[HSE06 on r2SCAN geometries] carborundum (SiC) in F-43m, Li_i at the Si-terminated core of the 30° Shockley partial, Burgers vector 1/6⟨112⟩, line along ⟨110⟩, glide plane (111), core structure: glide set, with its core atoms paired along the line, one defect per 12.3 Å of line (remark: the same calculation in r2SCAN missed its lab check in Si): E_b to the dislocation (E_b > 0 attractive), E_F − E_VBM = 0.77 eV = 0.81 eV, E_b to the dislocation (E_b > 0 attractive), E_F − E_VBM = 2.23 eV = 0.81 eV
[HSE06 on r2SCAN geometries] elemental silicon (Si) in Fd-3m, undissociated screw dislocation with interstitial Mn at its core,, Burgers vector 1/2⟨110⟩, line along ⟨110⟩, core structure: glide set, reconstructed with a double period, one defect per 15.4 Å of line (remark: the same calculation in r2SCAN missed its lab check; the clean core has a lower form, which was corrected for): E_b to the dislocation (E_b > 0 attractive), E_F − E_VBM = 0.22 eV = 0.84 eV, E_b to the dislocation (E_b > 0 attractive), E_F − E_VBM = 0.95 eV = 1.10 eV